Q: What does DFT (PBEsol) give for In<sub>2</sub>GaAlSb<sub>3</sub>As (P1) ((001) in-plane biaxial strain of +2%)?
A: The strain energy is 4.907 meV atom⁻¹ and the average in-plane normal stress (+ tensile, − compressive) is 1.298 GPa.

Q: What does DFT (r2SCAN) give for greenockite (CdS) (uniaxial [1-100] strain of -2.25%)?
A: The strain energy is 1.899 meV atom⁻¹ and the σ (uniaxial, tension positive) is -1.032 GPa.

Q: What does OFR2 give for ordered MgS<sub>0.4</sub>Te<sub>0.6</sub> (I-4m2) (sheared by +5.4% between the [110] and [001] axes)?
A: The strain energy is 5.015 meV atom⁻¹ and the shear stress component is 1.077 GPa.

Q: What does DFT (r2SCAN) give for Rb<sub>4</sub>HCl<sub>2</sub>Br (P2/m) (uniaxial [100] strain of -1%)?
A: The strain energy is 0.169 meV atom⁻¹ and the σ (uniaxial, tension positive) is -0.149 GPa.

Q: What does rVV10 give for In5GaSe3S3 (P3m1) (+0.75% biaxial strain in the (0001) plane)?
A: The strain energy is 0.777 meV atom⁻¹ and the average in-plane normal stress (+ tensile, − compressive) is 0.584 GPa.

Task: estimate the DFT (r2SCAN) result for Al2GaInN4 (Amm2) ((001) biaxial strain, ε = -1%).
Answer: strain energy 1.949 meV atom⁻¹ and average in-plane normal stress (+ tensile, − compressive) -2.533 GPa

Q: What does r2SCAN+SOC give for Sr<sub>4</sub>ZrPb<sub>3</sub>O<sub>12</sub> (P-1) ((010) in-plane biaxial strain of +0.8%)?
A: The strain energy is 1.294 meV atom⁻¹ and the average in-plane normal stress (+ tensile, − compressive) is 1.771 GPa.

Task: estimate the DFT (r2SCAN) result for ZnSiPSb (Cc) ((001) in-plane biaxial strain of -0.75%).
Answer: strain energy 0.927 meV atom⁻¹ and average in-plane normal stress (+ tensile, − compressive) -0.881 GPa

Q: What does r2SCAN+SOC give for PbCdSn<sub>2</sub>Se<sub>4</sub> (P2/m) (uniaxial [100] strain of -1.5%)?
A: The strain energy is 0.980 meV atom⁻¹ and the σ (uniaxial, tension positive) is -0.780 GPa.

Task: estimate the GFN1-xTB (tight binding) result for SnSi<sub>5</sub> (Imm2) (uniaxial [001] strain of -3%).
Answer: strain energy 5.029 meV atom⁻¹ and σ (uniaxial, tension positive) -2.234 GPa

Task: estimate the SevenNet-l3i5 (machine-learned potential) result for AcLaTl2Se2S2 (P2/m) (+1.5% shear strain between [010] and [100]).
Answer: strain energy 0.449 meV atom⁻¹ and shear stress component 0.295 GPa

Q: What does WC give for scheelite-type ScVO4 (I41/a) (+1.5% biaxial strain in the (001) plane)?
A: The strain energy is 4.728 meV atom⁻¹ and the average in-plane normal stress (+ tensile, − compressive) is 4.778 GPa.